Simulation summary

| Compound | Space group | System | Method | Remark | Result |
|---|---|---|---|---|---|
| GeSnO4 | Cmmm | (010) surface, 10.0 Å film | HSE06@PBE | - | electron affinity 6.32 eV |
| InGaSSe | R3m, #160 | - | PBE+D3(BJ) | - | calculated smallest direct gap 0.786 eV |
| 1T-SnSe2 | - | sheet, 2 layers | r²SCAN+rVV10 | - | ionization energy 6.27 eV |
| rock-salt InN | Fm-3m | (001) surface, 9.3 Å film | PBE | - | work function 4.14 eV |
| ordered InP0.5Sb0.5 | P-4m2, #115 | neutral native Sb interstitial, 32-atom cell | r2SCAN | - | largest spin moment on one atom 0.123 μB |
| RbC2N3 | - | (100) film, about 9 Å thick, with P for the outermost N | PBEsol | - | ionization energy 5.18 eV |
| (001) Ru2Rh surface | C2/m, #12 | 12.3 Å film | PBEsol | - | density of states within about 0.2 eV of the Fermi level 1.147 states/eV per atom |
| NbWS3Se | C2/m, #12 | - | PBE+D3(BJ) | doubtful | density of states within about 0.4 eV of the Fermi level 0.463 states/eV per atom |